Computed values

crystal & space group & case & functional & remark & result \\
\hline
orthorhombic MnB & Cmcm, orthorhombic & C substitutional on B, 25% C & HSEsol & - & near-Fermi-level density of states (DOS, window half-width ≈ 0.4 eV) 0.256 states/eV per atom; spin polarization near the Fermi level -18.77 %; total magnetization of the cell 11.71 Bohr magnetons; maximum spin magnetic moment on a single atom 3.221 Bohr magnetons \\
rhombohedral Y8PTe4Se3 & R-3m, rhombohedral & neutral antisite Te on the Y sublattice (next to 3 Se and 3 Te), 32-atom cell & optPBE-vdW & - & near-Fermi-level density of states (DOS, window half-width ≈ 0.4 eV) 0.378 states/eV per atom \\
cubic VIr3 & Pm-3m, cubic & Cd substitutional on vanadium, 1 in 8 & rev-vdW-DF2 & - & near-Fermi-level density of states (DOS, window half-width ≈ 0.4 eV) 0.666 states/eV per atom \\
LaPdGaN & P4/nmm & neutral La vacancy, 32-atom cell & DFT-r2SCAN & - & near-Fermi-level density of states (DOS, window half-width ≈ 0.4 eV) 0.296 states/eV per atom \\
NbW4Mo & C2/m & Zr substituting for W (next to 2 Mo, 1 Nb and 5 W), 1 in 24 & DFT-r2SCAN & doubtful & near-Fermi-level density of states (DOS, window half-width ≈ 0.4 eV) 0.439 states/eV per atom \\
trigonal Sc2HfN3 & P-3m1, trigonal & - & DFT-HSE06 & - & near-Fermi-level density of states (DOS, window half-width ≈ 0.4 eV) 0.149 states/eV per atom \\
tetragonal Hf2NbGe & P4/mmm, tetragonal & neutral antisite Ge on the Hf sublattice, 32-atom cell & DFT-r2SCAN & - & near-Fermi-level density of states (DOS, window half-width ≈ 0.4 eV) 0.733 states/eV per atom \\
Ba2Nb13ZnO18 & Fmm2 & - & DFT-PBEsol & - & near-Fermi-level density of states (DOS, window half-width ≈ 0.4 eV) 0.315 states/eV per atom \\
hexagonal Hf5Sn4 & P6_3/mcm, hexagonal & neutral vacant Hf site (7-fold site), 36-atom cell & DFT-HSE06 & - & near-Fermi-level density of states (DOS, window half-width ≈ 0.4 eV) 0.468 states/eV per atom \\
orthorhombic BaAuIn3 & Fmm2, orthorhombic & - & vdW-DF2 & - & near-Fermi-level density of states (DOS, window half-width ≈ 0.4 eV) 0.440 states/eV per atom \\
trigonal Ag2Cu3Al2 & P3m1, trigonal & Pd substitutional on Ag (next to 9 Ag and 3 Al), 25% Pd & DFT (LDA) & - & near-Fermi-level density of states (DOS, window half-width ≈ 0.4 eV) 0.270 states/eV per atom \\
orthorhombic Ti2Al & Pnma, orthorhombic & - & DFT-r2SCAN & - & near-Fermi-level density of states (DOS, window half-width ≈ 0.4 eV) 0.883 states/eV per atom \\
CsTe2O6 & Fd-3m & neutral O vacancy, 36-atom cell & HSE12+SOC & - & near-Fermi-level density of states (DOS, window half-width ≈ 0.4 eV) 0.019 states/eV per atom \\
hexagonal Y3O & P6_322, hexagonal & neutral vacant O site, 24-atom cell & HISS & - & near-Fermi-level density of states (DOS, window half-width ≈ 0.4 eV) 0.973 states/eV per atom \\
cubic Fe3Ga & Pm-3n, cubic & Co substitutional on Fe, 1 in 24 & DFT-PBEsol & - & near-Fermi-level density of states (DOS, window half-width ≈ 0.4 eV) 0.736 states/eV per atom; spin polarization near the Fermi level -9.55 %; total magnetization of the cell 50.6 Bohr magnetons; maximum spin magnetic moment on a single atom 2.284 Bohr magnetons \\
monoclinic Hf3Rh2PdGaAl2 & Cm, monoclinic & Co substitutional on Rh, 1 in 6 & DFT-HSE06 & - & near-Fermi-level density of states (DOS, window half-width ≈ 0.4 eV) 0.262 states/eV per atom \\
Ag3In4Sn & P3m1 & neutral Sn-on-Ag antisite (site 1 of 3), 32-atom cell & DFT-HSE06 & - & near-Fermi-level density of states (DOS, window half-width ≈ 0.4 eV) 0.357 states/eV per atom \\
hexagonal SrPdSb & P6_3/mmc, hexagonal & Pb substitutional on Sb, 1 in 8 & DFT-PBEsol & - & near-Fermi-level density of states (DOS, window half-width ≈ 0.4 eV) 0.673 states/eV per atom \\
monoclinic HfZr2Ti3N6 & P2/m, monoclinic & - & SG4 & - & near-Fermi-level density of states (DOS, window half-width ≈ 0.4 eV) 0.427 states/eV per atom \\
Zr2InN MAX phase & - & Se substitutional on N, 1 in 8 & r2SCAN+D3(BJ) & - & near-Fermi-level density of states (DOS, window half-width ≈ 0.4 eV) 0.401 states/eV per atom \\
cubic MgIn7 & Fm-3m, cubic & Ca substitutional on Mg, 1 in 4 & AM05 & doubtful & near-Fermi-level density of states (DOS, window half-width ≈ 0.4 eV) 0.522 states/eV per atom \\
hexagonal Y3InN2 & P6_3/mmc, hexagonal & neutral antisite Y on the In sublattice, 36-atom cell & DFT-PBEsol & - & near-Fermi-level density of states (DOS, window half-width ≈ 0.4 eV) 0.500 states/eV per atom \\
L12 PdCu3 & Pm-3m & - & AM05 & - & near-Fermi-level density of states (DOS, window half-width ≈ 0.4 eV) 0.401 states/eV per atom \\
ScRh2Pt & P4/mmm & Ti substituting for Sc, 1 in 8 & DFT-HSE06 & - & near-Fermi-level density of states (DOS, window half-width ≈ 0.4 eV) 0.586 states/eV per atom \\
triclinic LaAu3As2 & P-1, triclinic & Lu substitutional on La, 1 in 4 & DFT-r2SCAN & - & near-Fermi-level density of states (DOS, window half-width ≈ 0.4 eV) 0.176 states/eV per atom \\
rhombohedral RuNi3Si4 & R3, rhombohedral & Sb substitutional on Si (next to 6 Ni, 1 Ru and 6 Si), 1 in 16 & MVS & - & near-Fermi-level density of states (DOS, window half-width ≈ 0.4 eV) 0.289 states/eV per atom \\
tetragonal BaLa4 & I4/mmm, tetragonal & neutral Ba self-interstitial, 25-atom cell & OFR2 & - & near-Fermi-level density of states (DOS, window half-width ≈ 0.4 eV) 1.495 states/eV per atom \\
CoNiSi & Pnma & - & r2SCAN+rVV10 & - & near-Fermi-level density of states (DOS, window half-width ≈ 0.4 eV) 0.759 states/eV per atom \\
La2Ir4GeAs3 & P-4m2 & neutral Ge-on-As antisite (5-fold site), 30-atom cell & DFT-PBEsol & - & near-Fermi-level density of states (DOS, window half-width ≈ 0.4 eV) 0.510 states/eV per atom \\
tetragonal CaCu4Si3 & P4/mmm, tetragonal & neutral vacant Ca site, 32-atom cell & HISS & - & near-Fermi-level density of states (DOS, window half-width ≈ 0.4 eV) 0.310 states/eV per atom \\
tetragonal Ca3Y & P4/nmm, tetragonal & neutral vacant Y site, 32-atom cell & DFT (LDA) & - & near-Fermi-level density of states (DOS, window half-width ≈ 0.4 eV) 1.326 states/eV per atom \\
La8As5S3 & R-3m & - & DFT (LDA) & - & near-Fermi-level density of states (DOS, window half-width ≈ 0.4 eV) 0.340 states/eV per atom \\